Computed values

[r²SCAN] W2V3Nb in P3m1, no. 156: density of electronic states g(E) within roughly 0.4 eV on either side of the Fermi level = 1.115 states/eV per atom, ω_max(Γ) of the simulation cell = 287.4 cm⁻¹, energy relative to the composition-weighted average of V2W and Nb2W in their P-3m1 forms = 33.55 meV/atom
[GGA-PBEsol] AlAg in Pmmn, no. 59: density of electronic states g(E) within roughly 0.4 eV on either side of the Fermi level = 0.254 states/eV per atom, Hill shear modulus = 41.85 GPa, Young's modulus (Voigt–Reuss–Hill average) = 111.0 GPa, Voigt-Reuss-Hill Poisson ratio ν_VRH = 0.326, speed of sound (longitudinal, polycrystalline) = 4.829 km/s, aggregate shear-wave velocity VS = 2.452 km/s
[PBEsol+SOC] Ga2Mn4VTa in I4/mmm, no. 139 (remark: doubtful: the result may owe much to the strain of another method's geometry): density of electronic states g(E) within roughly 0.4 eV on either side of the Fermi level = 0.807 states/eV per atom, largest on-site spin moment = 1.738 μB
[GGA-PBEsol] Zn3Hf in I4/mmm, no. 139: density of electronic states g(E) within roughly 0.4 eV on either side of the Fermi level = 0.319 states/eV per atom, ω_max(Γ) of the simulation cell = 214.7 cm⁻¹
[HISS] AgLiPd2Zr2 in Amm2, no. 38: density of electronic states g(E) within roughly 0.4 eV on either side of the Fermi level = 0.306 states/eV per atom
[vdW-DF-cx] Sn8AuAgIr2 in I4/mmm, no. 139, +4.5% shear strain between [001] and [100]: density of electronic states g(E) within roughly 0.4 eV on either side of the Fermi level = 0.443 states/eV per atom
[LDA+SOC] In6Sb3Te2Se in C2/m, no. 12: density of electronic states g(E) within roughly 0.4 eV on either side of the Fermi level = 0.378 states/eV per atom
[SCAN] Bi2Sc6PS3 in C2/m, no. 12: density of electronic states g(E) within roughly 0.4 eV on either side of the Fermi level = 0.418 states/eV per atom